DFT results

At the r²SCAN level, CsZn2AlTe4 [No. 36] shows a V/N of 34.0 Å³ per atom. According to GGA-PBE, LiYbH3 [No. 221] has a V/N of 9.2 Å³ per atom.